Calculations on the reaction O-H* + butanal → O-(butanal·H)* on amorphous SiO2 with 4.1 OH per nm² (1.45 nm² cell) with r2SCAN+rVV10 (remark: not checked against measurements; one patch of a glass that a learned potential made; the slab has a lower form) yield a reaction energy (from the separated reactants to the adsorbed products) of -0.78 eV.

Calculations on the reaction [C2H2N3]* + Mo(CO)6 → [C2H2N3]Mo(CO)5* + CO at a full inhibitor layer of 1,2,4-triazole (bound by triazole + OH* → C2H2N3* + H2O; 2.7 per nm²), less one molecule per cell, on a-Al2O3 with a surface OH coverage of 7.2 per nm² (1.11 nm² supercell) with HSE06-D3(BJ)//r2SCAN+rVV10 (remark: not checked against measurements; one patch of a glass that a learned potential made; the slab has a lower form) yield a reaction energy (from the separated reactants to the adsorbed products) of -0.18 eV.